Computed values

| crystal | space group | functional | HSE06 bulk modulus [GPa] | HSE06 shear modulus G [GPa] | E (HSE06) [GPa] |
|---|---|---|---|---|---|
| CuCrTeO6 | P42nm | HSE06 | 213 | 114 | 290 |